Calculated properties

crystal & space group & functional & elastic constant (C44) [GPa] & elastic constant (C55) [GPa] & elastic constant (C66) [GPa] & elastic constant (C15) [GPa] & elastic constant (C25) [GPa] & elastic constant (C35) [GPa] \\
\hline
Ca₂MnTa₂O₈ & C2/c & r²SCAN+U & 61.5 & 48.0 & 31.9 & 19.5 & -2.9 & 20.5 \\
Zr₃NiPd₃As₄ & Pm & r²SCAN & 60.9 & 51.5 & 74.7 & -1.7 & -0.9 & -7.9 \\